Compound; System; Method; Remark; Dissociation energy (T = 0 K) [eV]
breakup of the free negative ion GaFCl₂⁻ into GaFCl⁻ and Cl fragments; -; ωB97M-V//ωB97X-D3(BJ); not checked against measurements; 2.95
the gas-phase dissociation HfF(NMe2)3⁺ → HfF(NMe2)2⁺ + NMe2; -; ωB97M-V//ωB97X-D3(BJ); not checked against measurements; 2.74
gas-phase dissociation Ru(allyl)(cod)⁻ → Ru(cod)⁻ + allyl; cod: 1,5-cyclooctadiene; ωB97M-V//ωB97X-D3(BJ); not checked against measurements; 3.92
breakup of the free SiCl₂(NCO)⁻ ion into separated SiCl₂ and NCO⁻ fragments; -; ωB97M-V//ωB97X-D3(BJ); not checked against measurements; 2.50
the gas-phase dissociation WSCl4⁺ → WSCl3 + Cl⁺; -; ωB97M-V//ωB97X-D3(BJ); not checked against measurements; 5.75
gas-phase dissociation HfBr(NMe2)2⁺ → Hf(NMe2)2 + Br⁺; -; ωB97M-V//ωB97X-D3(BJ); not checked against measurements; 10.14
reaction CF₃CH₂OH⁺(g) → CF₂CH₂OH⁺(g) + F(g); parent molecule: 2,2,2-trifluoroethanol; ωB97M-V//ωB97X-D3(BJ); not checked against measurements; 2.26
breakup of the free C₆F₁₂O⁻ ion into separated (CF₃)₂CFCO and C₂F₅⁻ fragments; parent molecule: perfluoro(2-methyl-3-pentanone); ωB97M-V//ωB97X-D3(BJ); not checked against measurements; 3.09
gas-phase release of a singly charged fluorine cation from WF₃Cl⁺ to form WF₂Cl; -; ωB97M-V//ωB97X-D3(BJ); not checked against measurements; 13.99
gas-phase dissociation SiF2(NHtBu)⁻ → SiF(NHtBu) + F⁻; -; ωB97M-V//ωB97X-D3(BJ); not checked against measurements; 2.89
the gas-phase dissociation WF5(SH)⁻ → WF5 + SH⁻; -; ωB97M-V//ωB97X-D3(BJ); not checked against measurements; 3.33
breakup of the free negative ion RuHF₂⁻ into RuHF⁻ and F fragments; -; ωB97M-V//ωB97X-D3(BJ); not checked against measurements; 4.86